## AlAs4BGaIn (I-4)
PET-MAD-S 1.6 (machine-learned potential) results
mean atomic volume: 21.4 Å^3/atom

## CoGe2 (Pnnm)
PET-OMat-S (machine-learned potential) results
relative energy vs. the I4/mcm polymorph: 62.05 meV atom⁻¹

## Nb2Ta2V (P-1)
GGA-PBEsol results
length of lattice vector a: 2.817 Å
unit cell dimension b: 4.553 Å
unit-cell edge length c: 6.969 Å
volumetric mass density: 11.88 g/cm3
mean nearest-neighbour (NN) spacing: 2.726 Å
average bond length from V to its 14 closest atoms: 2.954 Å

## NiAs-type BaO, under biaxial strain of +2% in the (10-10) plane
HSE results
theoretical smallest direct gap: 3.807 eV
measured: unstrained BaO (NaCl type, Fm-3m): smallest direct gap 3.98 eV (single crystal, 2 K, direct gap at X point)

## Ag2AuNi (R3m)
SOGGA results
magnetic moment: 0.07 μB per atom

## Cl6PdSr (R-3m)
SOGGA11-X results
theoretical band gap: 3.81 eV

## AgCu6Ir (P4/mmm)
r2SCAN+SOC results
near-Fermi-level density of states (DOS, window half-width ≈ 0.2 eV): 0.498 states/eV per atom

## AlB2Ga2Sb5 (R3m)
HISS results
theoretical smallest direct gap: 0.469 eV
hole eff. mass (directional harmonic avg.): 0.168 mₑ